First-principles data

CsLiMnTe2 (I-4m2); r2SCAN+rVV10; density 4.71 g/cm³; cohesive energy 3.27 eV/atom
MnPtO3 (R-3); r2SCAN+rVV10; density 8.84 g/cm³; energy above competing phases 248 meV/atom; cohesive energy 4.83 eV/atom